DFT results

Within WC, tetragonal SrPbBi2 in P4/mmm is found to have a calculated energy gap of 0.00 eV. orthorhombic copper germanium selenide in Cmc21 was studied in revTPSS (remark: doubtful: the gap is so narrow that the bands may be crossed or inverted), where its calculated energy gap equals 0.11 eV. Experiment gives Cu2GeSe3 (Imm2) a band gap of 0.8 eV.